Simulation summary

Formula; Space group; Case; Method; Remark; Result; observed
SnNbTa; I4mm, tetragonal; (100) surface, 8.8 Å thin film; LDA; -; DOS within ~0.2 eV of E_F 0.697 states/eV per atom; -
SnInAu4Sb2; I4/mmm, tetragonal; (100) surface, 14.1 Å thin film; MS-B86bl; doubtful; DOS within ~0.2 eV of E_F 0.482 states/eV per atom; -
Sc3Se; Cmcm, orthorhombic; (001) surface, 4.2 Å thin film; LDA; -; DOS within ~0.2 eV of E_F 1.716 states/eV per atom; -
BiAgCs2I5Br; I4mm, tetragonal; -; PBEsol; -; formation energy from the elements -1.1 eV atom⁻¹; -
ordered Zr0.5Ti0.5Te2; C2/m, monoclinic; isolated sheet, number of layers: 2; LDA; -; DOS within ~0.2 eV of E_F 0.351 states/eV per atom; -
In2S3; Pbam, orthorhombic; isolated sheet, number of layers: 2; HSE06+D3(BJ); -; "computed smallest valence-to-conduction band gap at the same k-point 2.509 eV; m_h* (harmonic average over directions) 0.547 m₀"; bulk In2S3 (β, I41/amd): smallest direct gap = 2.03 eV (300 K, optical)
Al2Ga4P3As3; Pm, monoclinic; neutral phosphorus-on-arsenic antisite defect (site 2 of 3), 24-atom host supercell, chemical potentials taken from the elemental phases; HSE06; doubtful: it includes the strain energy of another functional's geometry; formation enthalpy -0.2 eV; -
PbN3Br; Pnma, orthorhombic; (010) surface, 8.4 Å thin film; HISS; -; computed VBM–CBM gap 4.1 eV; -
Ni3PtFe4; R3m, rhombohedral; (11-20) surface, 3.8 Å thin film; PBEsol; -; surface energy 2.5 J m⁻²; -
Zn2HgMgTe3Se; P1, triclinic; -; PBEsol; -; formation energy from the elements -0.5 eV atom⁻¹; -
HgCd5SbSe5; R3, rhombohedral; two solute atoms near each other; r2SCAN; doubtful; "total magnetization of the cell 0.125 μ_B; maximum local spin moment 0.032 μ_B"; -
LaFeCN; P4/nmm; Co substituting for Fe, 1 in 8; r2SCAN; -; "unit cell dimension a 3.625 Å; c-axis length 7.412 Å; average of the 4 shortest interatomic distances from the doping site 2.092 Å; lattice volume change on a per-atom basis -0.111 %"; -
Hf2ZrSe5S; Cm, monoclinic; -; SevenNet-0+D3(BJ) (machine-learned potential); -; volume per atom 24 A^3/atom; -
CuRb2Br3; Pnma, orthorhombic; sulfur replacing bromine (site 1 of 3), 1 in every 24 substituted; r2SCAN; -; substitution energy E_sub 2.0 eV; -
InTi4; -; (010) thin film, film thickness ca. 8 Å, Miller indices {001} in the underlying tetragonal lattice, Sn substitution at the outermost In positions; PBEsol; -; "average nearest-neighbor distance 2.767 Å; out-of-plane distance between the outermost atoms 6.263 Å; distance from a substituted site to the nearest host atom in the film 2.953 Å"; -
MoBiF6; R-3; neutral Bi vacancy, 32-atom cell; HSE06; doubtful; computed maximum gap around the Fermi energy 2.243 eV; -
Y4CSeS; Imma, orthorhombic; -; LDA; -; DOS within ~0.4 eV of E_F 0.586 states/eV per atom; -
In2B2As3Sb; Cm, monoclinic; (010) surface, 9.3 Å thin film; PBEsol; -; computed VBM–CBM gap 0.3 eV; -
V2MoFe; Pmma; -; r2SCAN; doubtful; volume per atom 13 A^3/atom; -
Ba2SeTe; Pmmn; (100) surface, 11.9 Å film; GW (G0W0 from PBE); -; computed VBM–CBM gap 2.8 eV; -
GaZn2Rh; P6_3/mmc, hexagonal; (11-20) surface, 10.4 Å thin film; PBEsol; -; DOS within ~0.2 eV of E_F 0.433 states/eV per atom; -
SnCu2Zr; P6_3/mmc, hexagonal; -; TASK; -; DOS within ~0.4 eV of E_F 0.215 states/eV per atom; -
FeSb2O6; -; (100) thin film, about 9 Å thick, with selenium in place of the outermost oxygen; HSE06; -; net magnetic moment μ 0.4 μB/atom; -
Ag2CaSiSe4; I222, orthorhombic; -; SevenNet-0 (machine-learned potential); without LO-TO splitting; maximum zone-center phonon frequency (no LO-TO splitting) 370 cm^-1; -